When YIn<sub>6</sub>(100) surface in No. 125 (9.8 Å film) is calculated with HSE06, the calculated band gap is 0.00 eV.
We ran HSE03 on TiV<sub>5</sub>(100) surface in No. 65 (6.5 Å film) and found that its calculated band gap is 0.00 eV.